scission of the Ge–O linkage in Ge(GeH<sub>3</sub>)(OH)<sub>2</sub>–OGeH<sub>3</sub> (cluster representing the native oxide on Ge) by HF in water, 3 added explicit waters, c(etchant) = 1 mol/L, along the associative path / LC-ωPBE-D3(BJ)/SMD//B3LYP-D4 (remark: this method missed its lab check; the change with temperature is unreliable) / log10 of the Eyring rate per bond in s⁻¹ (80 °C, 1 mol/L of etchant) 2.8
the gas-phase protolysis SiBr3NH2 + NH3 → SiBr2(NH2)2 + HBr / PBE0-D3(BJ)//ωB97X-D3(BJ) (remark: the same calculation in ωB97M-V missed its lab check on activation energies; the saddle lies below the separated products) / activation enthalpy at 298 K (from separated reactants, singlet path) 7.4 kJ/mol